LaIr2Ga2 [P4/nmm]; HSE06; volume per atom: 19 Å³/atom
Cd3Be2Se4Te [R3m]; PBEsol; volume per atom: 25 Å³/atom
Ag₂S₄SnZn [Aem2]; WC; volume per atom: 23 Å³/atom
Zn2Hg3SSe4 [R3m]; BEEF-vdW; volume per atom: 28 Å³/atom